Simulation summary

We ran DFT (r2SCAN) on christelite (Cu₂Zn₃(SO₄)₂(OH)₆·4H₂O) and found that its single-crystal elastic constant C45 is 5.7 GPa, its single-crystal elastic constant C46 is -2.2 GPa and its single-crystal elastic constant C56 is -3.5 GPa.

When Al₃Au₂HfIrTi₂ in Amm2 is calculated with DFT (r2SCAN), the V/N is 16.9 Å³/atom.

When EuSnS2 in P21/c is calculated with r2SCAN+rVV10, the E_f is -1.49 eV per atom.

When Ga₃RuSi₂Y₃ in P-62m is calculated with DFT (r2SCAN), the minimum Ru–Ga interatomic distance is 2.65 angstrom, the minimum Ga–Si interatomic distance is 2.71 angstrom and the minimum Y–Ru interatomic distance is 2.87 angstrom.

When Am₂CoO₄ in P-1 is calculated with hybrid DFT (HSE06), the computed E_gap is 0.00 eV.

We ran DFT (r2SCAN) on PSc₄Se₃ in I4/mmm and found that its interband ε2 at 0.5 eV is 28, its interband ε2 at 0.75 eV is 32, its interband ε2 at 1 eV is 10, its interband ε2 at 1.25 eV is 4.3, its interband ε2 at 1.5 eV is 3.2 and its interband ε2 at 2 eV is 2.3.

When CuHfRhSc in F-43m is calculated with DFT (r2SCAN), the DOS at EF is 0.64 per eV per atom.

We ran DFT (r2SCAN) on O₆Ra₂ReSr in R-3 and found that its unsigned quadrupole coupling constant (QCC) of O is 0.897 MHz and its maximum oxygen nuclear quadrupole resonance (NQR) frequency is 0.246 MHz.

When Al3O3(PO4) in R3m is calculated with DFT (r2SCAN), the shear modulus is 95.8 GPa, the Young's modulus of elasticity is 246 GPa, the lateral contraction ratio ν is 0.28, the ρ is 3.34 g/cm^3, the bulk modulus is 188 GPa and the AU is 0.07.

We ran r2SCAN+rVV10 on AtOTl₃ in P6₃/mmc and found that its E_f is -0.65 eV per atom.

We ran hybrid DFT (HSE06) on Sb2(PO4)3 in R-3 and found that its computed E_gap is 1.22 eV.

We ran r2SCAN+U on NH4Fe(HAsO4)2 in P-1 and found that its magnetization M is 0.00 μB/atom.